DFT results

oxygen-deficient Al-doped rutile TiO2 (2 Ti-site Al and 1 O vacancy in 12 f.u.), one quasirandom arrangement, vanishing stress tensor, sp. gr. P1
functional: r2SCAN+rVV10
remark: not checked against measurements
mean bond distance around Ti: 1.943 Å
shortest Ti bond length: 1.759 Å
effective number of neighbours coordinating titanium: 5.7
largest deviation of Ti from its ideal lattice site: 0.31 Å
mean bond distance around Al: 1.851 Å
shortest Al bond length: 1.795 Å

anatase TiO2 with 4 interstitial H and 1 Ti vacancy in 16 formula units, minimum-energy configuration among those examined, no residual stress, sp. gr. P-4
functional: r2SCAN+rVV10
remark: not checked against measurements
mean bond distance around Ti: 1.943 Å
effective number of neighbours coordinating titanium: 5.9
mean bond distance around H: 0.993 Å
effective number of neighbours coordinating hydrogen: 1

Al/V-substituted TiO2 with the α-PbO2 crystal structure (1 Ti-site Al and 1 Ti-site V per 16 f.u.), lowest-energy configuration found, zero stress, space group C2
functional: r2SCAN+rVV10
remark: not checked against measurements; the α-PbO2-type cell's phonons weren't tested
mean bond distance around Ti: 1.936 Å
effective number of neighbours coordinating titanium: 5.5
mean bond distance around Al: 1.911 Å
effective number of neighbours coordinating aluminum: 6
mean bond distance around V: 1.801 Å
effective number of neighbours coordinating vanadium: 4.5

anatase TiO2 with 1 Mg for Ti and 1 O vacancy in 16 formula units, lowest arrangement found, stress-free, space group Pm
functional: r2SCAN+rVV10
remark: not checked against measurements
mean bond distance around Ti: 1.931 Å
effective number of neighbours coordinating titanium: 5.7
mean bond distance around Mg: 2.028 Å
effective number of neighbours coordinating magnesium: 4.9

rutile modification of TiO2, (111)-oriented film under -2% biaxial strain, space group C2/m
functional: r2SCAN+rVV10
remark: not checked against measurements
mean bond distance around Ti: 1.939 Å
shortest Ti bond length: 1.928 Å
effective number of neighbours coordinating titanium: 6
largest deviation of Ti from its ideal lattice site: 0.00 Å
largest deviation of O from its ideal lattice site: 0.02 Å

(110)-oriented TiO2/SiO2 superlattice in the rutile structure, 1 and 1 cation planes in turn, stress-free, space group Pmm2
functional: r2SCAN+rVV10
remark: not checked against measurements
mean bond distance around Ti: 1.903 Å
shortest Ti bond length: 1.858 Å
effective number of neighbours coordinating titanium: 5.8
largest deviation of Ti from its ideal lattice site: 0.10 Å
mean bond distance around Si: 1.827 Å
shortest Si bond length: 1.794 Å

TiO2 (anatase, 8 f.u.) with Al on 1 of the Ti sites and Cl on 1 of the O sites, lowest-energy configuration found, zero stress, space group P1
functional: r2SCAN+rVV10
remark: not checked against measurements
mean bond distance around Ti: 1.939 Å
shortest Ti bond length: 1.806 Å
effective number of neighbours coordinating titanium: 5.5
largest deviation of Ti from its ideal lattice site: 0.28 Å
mean bond distance around Al: 1.897 Å
shortest Al bond length: 1.771 Å

rutile-type TiO2 with 2 Si substituted for Ti per 8 formula units, Cm (No. 8), one SQS, σij = 0
functional: r2SCAN+rVV10
remark: not checked against measurements
mean bond distance around Ti: 1.941 Å
shortest Ti bond length: 1.805 Å
effective number of neighbours coordinating titanium: 5.8
largest deviation of Ti from its ideal lattice site: 0.19 Å
mean bond distance around Si: 1.772 Å
shortest Si bond length: 1.705 Å

α-PbO2-phase TiO2 with 1 Be on the Ti sublattice and 2 F on the O sublattice per 8-f.u. supercell, lowest-energy configuration found, zero stress, space group P1
functional: r2SCAN+rVV10
remark: not checked against measurements; the α-PbO2-type cell is partly reconstructed; the α-PbO2-type cell's phonons weren't tested
mean bond distance around Ti: 1.931 Å
effective number of neighbours coordinating titanium: 5.5
mean bond distance around Be: 1.651 Å
effective number of neighbours coordinating beryllium: 3.8

the 180° domain wall on (100) in tetragonal BaTiO3, at -2.5% biaxial strain across the polar axis
functional: r2SCAN+rVV10
mean bond length dav of Ti away from the domain wall: 1.920 Å
mean bond length dav of Ba away from the domain wall: 2.827 Å
average length of the bonds formed by Ti at the domain boundary: 2.003 Å
average length of the bonds formed by Ba at the domain boundary: 2.827 Å
Ba mean bond length (moving domain wall, transition state): 2.825 Å
Ti mean bond length (moving domain wall, transition state): 1.993 Å

TiO2:Ga,Sb (rutile, 1 Ga_Ti + 1 Sb_Ti in 8 f.u.), lowest-energy configuration found, zero stress, space group Imm2
functional: r2SCAN+rVV10
remark: not checked against measurements
mean bond distance around Ti: 1.952 Å
shortest Ti bond length: 1.861 Å
effective number of neighbours coordinating titanium: 5.9
largest deviation of Ti from its ideal lattice site: 0.13 Å
mean bond distance around Sb: 1.978 Å
shortest Sb bond length: 1.974 Å

anatase TiO2 with 1 Sn for Ti in 8 formula units, stress-free, space group P-42m
functional: r2SCAN+rVV10
remark: not checked against measurements
mean bond distance around Ti: 1.949 Å
effective number of neighbours coordinating titanium: 5.9
mean bond distance around Sn: 2.032 Å
effective number of neighbours coordinating tin: 6

anatase TiO2 with 4 Ti replaced by Ta and 1 Ti vacancy per 16 f.u., minimum-energy configuration among those examined, no residual stress, sp. gr. P-4m2
functional: r2SCAN+rVV10
remark: not checked against measurements
mean bond distance around Ti: 1.954 Å
shortest Ti bond length: 1.884 Å
effective number of neighbours coordinating titanium: 5.9
largest deviation of Ti from its ideal lattice site: 0.09 Å
mean bond distance around Ta: 1.946 Å
shortest Ta bond length: 1.867 Å

rutile TiO2 with 1 Nd for Ti and 1 F for O in 8 formula units, lowest arrangement found, stress-free, space group P1
functional: r2SCAN+rVV10
remark: not checked against measurements; the rutile cell is partly reconstructed
mean bond distance around Ti: 1.920 Å
shortest Ti bond length: 1.776 Å
effective number of neighbours coordinating titanium: 5.3
largest deviation of Ti from its ideal lattice site: 0.53 Å
mean bond distance around Nd: 2.340 Å
shortest Nd bond length: 2.261 Å

gallium- and tantalum-doped TiO2 anatase (2 Ga and 2 Ta in place of titanium in 8 formula units), minimum-energy configuration among those examined, no residual stress, sp. gr. C2/m
functional: r2SCAN+rVV10
remark: not checked against measurements
mean bond distance around Ti: 1.948 Å
shortest Ti bond length: 1.883 Å
effective number of neighbours coordinating titanium: 5.9
largest deviation of Ti from its ideal lattice site: 0.07 Å
mean bond distance around Ga: 1.971 Å
shortest Ga bond length: 1.931 Å

a (101) superlattice of rutile TiO2 and GeO2, 2 and 1 cation planes in turn, stress-free, space group P21/c
functional: r2SCAN+rVV10
remark: not checked against measurements
mean bond distance around Ti: 1.943 Å
shortest Ti bond length: 1.861 Å
effective number of neighbours coordinating titanium: 5.8
largest deviation of Ti from its ideal lattice site: 0.14 Å
mean bond distance around Ge: 1.900 Å
shortest Ge bond length: 1.870 Å

perovskite SrTiO3 with 1 Zn for Ti and 2 Nb for Ti in 8 formula units, lowest arrangement found, stress-free, space group P1
functional: r2SCAN+rVV10
remark: not checked against measurements; functionals give different space groups
mean bond distance around Ti: 1.951 Å
shortest Ti bond length: 1.847 Å
effective number of neighbours coordinating titanium: 5.8
largest deviation of Ti from its ideal lattice site: 0.11 Å
largest deviation of O from its ideal lattice site: 0.35 Å